When the F-doped (20-21)[1-210] symmetric tilt grain boundary in hcp Ru (solute in place of Ru, solute density per area 4.18 nm⁻²) is calculated with LAK + Landauer transport (remark: the same calculation in r2SCAN missed its lab check on pure metals' clean boundaries; the solute changed the boundary's structure; may not be converged), the RA_doped − RA_clean is 0.273 fΩ m², the RA is 0.740 fΩ m², the mean electron reflection probability is 52.7 % and the Landauer G/A is 0.7120 ×10¹⁵ S/m².
We ran rev-vdW-DF2 on a 6-layer stack of BN in Ab Bc Ca Ab Bc Ca stacking (sites lettered from the bottom, anions in capitals) (remark: not checked against measurements; this method probably binds layers somewhat too strongly) and found that its interlayer binding energy per interface is 21.41 meV Å⁻².
We ran r2SCAN-D4//ωB97X-D3(BJ) on the gas-phase ion-pair formation e⁻ + W(CO)4(NMe3) → W(CO)4⁻ + NMe3⁺ + e⁻ (remark: not checked against measurements) and found that its thermochemical onset at 0 K is 7.06 eV.
We ran rev-vdW-DF2//r2SCAN+rVV10 on the reaction F(g) → F(surface) on initially bare Si(111), with adatoms and rest atoms (2×2), after adsorbing 15.6 F per nm² (1.53 nm² cell) (remark: r2SCAN+rVV10 missed its lab check on metals; a rebuilt layer, which a real surface needn't reach) and found that its coverage-averaged reaction energy, 0 → this coverage is -5.39 eV.